| Formula | System | Theory | Remark | Expansion (+) or contraction (−) of the 1–2 cation layer spacing relative to bulk (numbering starts at the outermost layer, both faces averaged) [%] | Expansion (+) or contraction (−) of the 2–3 cation layer spacing relative to bulk (numbering starts at the outermost layer, both faces averaged) [%] | Expansion (+) or contraction (−) of the 3–4 cation layer spacing relative to bulk (numbering starts at the outermost layer, both faces averaged) [%] |
|---|---|---|---|---|---|---|
| antipolar Pbca ZrO₂ (001) slab in vacuum (6 cation layers) | both surfaces with 2 × (2 F in place of one O) per 53 Å² cell each, indexed to a 10.1 Å × 5.3 Å × 5.1 Å cell | r2SCAN+rVV10 | not checked against measurements | -2.6 | -0.2 | -0.3 |